We ran r²SCAN+rVV10 with HSE06 band edges on zinc-blende ZnTe(110) deposited on cubic CdS(110) and found that its E<sub>v</sub>(ZnTe) - E<sub>v</sub>(CdS) is 1.29 eV and its E<sub>c</sub>(ZnTe) - E<sub>c</sub>(CdS) is 1.21 eV.
When the (11-20) surface of MgZrO<sub>3</sub> (magnesium zirconate) (R3c) is calculated with r²SCAN, the ionization potential (IP) is 6.87 eV.
We ran r²SCAN+rVV10 on spinel ZnCr<sub>2</sub>O<sub>4</sub>(110) with a fcc Au(110) overlayer, coincidence cell 2 and found that its shortest nearest-neighbor distance across the interface is 2.29 Å and its potential step due to the interface dipole is 0.184 eV.
We ran r²SCAN+rVV10 on P63mc AlN(11-20) on R-3c Cr2O3(01-12) and found that its work per unit area to separate the interface into two free surfaces is 3.60 J m⁻², its shortest nearest-neighbor distance across the interface is 1.83 Å and its potential step due to the interface dipole is -0.0359 eV.
We ran r²SCAN+rVV10 with HSE06 band edges on the cubic LaPt<sub>2</sub>(111)/rhombohedral Al<sub>2</sub>O<sub>3</sub>(0001) contact (remark: this method failed a lab check: a barrier's change between two metals on one substrate) and found that its electron barrier height is 3.03 eV and its hole barrier height is 5.17 eV.
When Pb(111) on YF3(010) (β-YF3 structure) is calculated with r²SCAN+rVV10, the interface distance d<sub>int</sub> is 3.07 Å.
When P-6m2 ZrTe(11-20) on P21/c As2S3(010) is calculated with r²SCAN+rVV10 with HSE06 band edges (remark: this method failed a lab check: a barrier's change between two metals on one substrate), the electron barrier height is 1.43 eV and the hole barrier height is 1.27 eV.
When the Eu/BAs(001) interface is calculated with r²SCAN, the interfacial energy is -2.44 J m⁻².
We ran r²SCAN+rVV10 on I4/mmm Sr2TiO4(110) on R-3c Al2O3(01-12) and found that its work per unit area to separate the interface into two free surfaces is 1.74 J m⁻², its shortest nearest-neighbor distance across the interface is 1.81 Å and its potential step due to the interface dipole is -1.06 eV.
We ran r²SCAN+rVV10 with HSE06 band edges on orthorhombic MoO<sub>3</sub>(100) deposited on tetragonal CuGaSe<sub>2</sub>(110) and found that its E<sub>v</sub>(MoO<sub>3</sub>) - E<sub>v</sub>(CuGaSe<sub>2</sub>) is -2.66 eV and its E<sub>c</sub>(MoO<sub>3</sub>) - E<sub>c</sub>(CuGaSe<sub>2</sub>) is -0.816 eV.
We ran r²SCAN+rVV10 on cubic In<sub>2</sub>O<sub>3</sub>(110) with a zinc-blende AlSb(110) overlayer and found that its work per unit area to separate the interface into two free surfaces is 1.31 J m⁻², its shortest nearest-neighbor distance across the interface is 1.76 Å and its potential step due to the interface dipole is 0.677 eV.
When Al<sub>2</sub>O<sub>3</sub> with a Nb<sub>3</sub>Cu metal gate is calculated with r²SCAN (remark: a learned potential made the glass; this method failed a lab check: effective work function on HfO₂), the EWF is 3.89 eV.